DFT results

When an O–S defect pair (O(N)–S(N)) in c-BN (charge +1, spin 1/2, about Cs symmetry, nucleus: B with 2 N at 1.47 Å and 1 S at 1.70 Å, with the most spin) is calculated with HSE06 (remark: this charge is never the stable one; in a test radical the isotropic part was over 25% off the all-electron value), the smallest-magnitude principal value of the ¹¹B hyperfine tensor is 21.0 MHz, the principal ¹¹B hyperfine coupling constant with the second-largest absolute value is 24.0 MHz, the largest-magnitude principal value of the ¹¹B hyperfine tensor is 137 MHz and the core-polarization contribution to the ¹¹B isotropic hyperfine coupling constant is -59.1 MHz.